DFT results

With DFT (r2SCAN), we obtain for Mo2BC (molybdenum borocarbide) [Cmcm] an atomisation energy per atom of 6.55 eV per atom.

Calculations on double perovskite Ba2EuSbO6 with DFT (r2SCAN) yield an atomisation energy per atom of 5.33 eV per atom.

With AFQMC, we obtain for cotunnite-type calcium hydride [Pnma] (geometry: r2SCAN) an atomisation energy per atom of 2.81 eV per atom. Measurements on it find a cohesive energy of 2.75 eV per atom.

With DFT (r2SCAN), we obtain for calcite-type zinc carbonate an atomisation energy per atom of 5.07 eV per atom.

Calculations on Na2Zn3(SeO3)4 [C2/c] with DFT (r2SCAN) yield an atomisation energy per atom of 3.73 eV per atom.

Calculations on FeSi-type rhenium monosilicide with r2SCAN+rVV10 yield an atomisation energy per atom of 6.71 eV per atom.

With r2SCAN+rVV10, we obtain for ilmenite sodium bismuthate [R-3] an atomisation energy per atom of 3.77 eV per atom.

With RPA, we obtain for Hf2Au [I4/mmm] (on the r2SCAN structure) an atomisation energy per atom of 5.75 eV per atom.

With diffusion Monte Carlo, we obtain for NaH [Fm-3m] (on the r2SCAN structure) an atomisation energy per atom of 2.03 eV per atom. Experiment gives it a cohesive energy of 1.98 eV per atom.

Calculations on ordered scheelite-type bismuth iron molybdate with r2SCAN+rVV10 yield an atomisation energy per atom of 5.09 eV per atom.

Calculations on blue gold (AuIn2) with DFT (r2SCAN) yield an atomisation energy per atom of 3.05 eV per atom.

With DFT (r2SCAN), we obtain for Nb3Se5Cl7 [P21/m] an atomisation energy per atom of 3.94 eV per atom.

Calculations on AlB2-type lutetium diboride [P6/mmm] with DFT (r2SCAN) yield an atomisation energy per atom of 6.34 eV per atom.

With r2SCAN+rVV10, we obtain for Ba2V2Te2O11 [P21/m] an atomisation energy per atom of 5.37 eV per atom.

With r2SCAN+rVV10, we obtain for tetragonal Heusler Rh2FeSn an atomisation energy per atom of 5.41 eV per atom.

Calculations on Cs2Ag2TiS4 [P42/mcm] with DFT (r2SCAN) yield an atomisation energy per atom of 3.82 eV per atom.

Calculations on scheelite-type strontium molybdate [I41/a] (geometry: r2SCAN) with AFQMC yield an atomisation energy per atom of 5.87 eV per atom.

Calculations on phenacite-type lithium molybdate with DFT (r2SCAN) yield an atomisation energy per atom of 5.20 eV per atom.

Calculations on chalcopyrite copper gallium telluride [I-42d] with r2SCAN+rVV10 yield an atomisation energy per atom of 3.36 eV per atom. When CuGaTe2 (I-42d) is measured, the cohesive energy is 3.239 eV per atom (heat of atomization).

Calculations on γ-indium monoselenide [R3m] (using the r2SCAN-rVV10 relaxed structure) with diffusion Monte Carlo yield an atomisation energy per atom of 3.23 eV per atom.

With DFT (r2SCAN), we obtain for Rb5Li6B11O22 [C2] an atomisation energy per atom of 5.74 eV per atom.

Calculations on KV4O10 [Cmcm] with r2SCAN+rVV10 yield an atomisation energy per atom of 5.86 eV per atom.

With DFT (r2SCAN), we obtain for BiSeI [Pnma] an atomisation energy per atom of 2.51 eV per atom.

With r2SCAN+rVV10, we obtain for A15 triniobium aluminide an atomisation energy per atom of 6.23 eV per atom.

With r2SCAN+rVV10, we obtain for L21 Cu2MnAl an atomisation energy per atom of 4.09 eV per atom.

Calculations on Heusler Mn2VGa with DFT (r2SCAN) yield an atomisation energy per atom of 3.79 eV per atom.

With RPA, we obtain for cuprostibite (dicopper antimonide) (geometry: r2SCAN) an atomisation energy per atom of 3.12 eV per atom.

With RPA, we obtain for TiB (titanium monoboride) [Pnma] (geometry: r2SCAN) an atomisation energy per atom of 5.93 eV per atom. Experimentally, it has a cohesive energy of 279 kcal/mol (298 K).

With RPA, we obtain for antifluorite beryllium carbide (geometry: r2SCAN) an atomisation energy per atom of 4.86 eV per atom. In the lab, Be2C (Fm-3m) shows a cohesive energy of 5.12 eV per atom (cubic, atomization energy from thermochemical data at 298 K).

With RPA, we obtain for rocksalt yttrium nitride [Fm-3m] (geometry: r2SCAN) an atomisation energy per atom of 6.44 eV per atom. When YN (Fm-3m) is measured, the cohesive energy is 1197 kJ/mol (heats of formation).

With DFT (r2SCAN), we obtain for CsLiSO4 (cesium lithium sulfate) [Pnma] an atomisation energy per atom of 4.40 eV per atom.

Calculations on Co4Nb2O9 [P-3c1] with r2SCAN+rVV10 yield an atomisation energy per atom of 5.94 eV per atom.